First-principles data

Within r²SCAN, GaIn$_{2}$RuMg$_{2}$ (space group C2/m, No. 12) is found to have a mean distance from Ga to its 12 nearest neighbours of 2.981 Å and a mean distance from In to its 12 nearest neighbours of 2.990 Å.
Within r²SCAN, SnGaRh$_{6}$ (space group Cmmm, No. 65) is found to have a mean distance from Ga to its 12 nearest neighbours of 2.721 Å.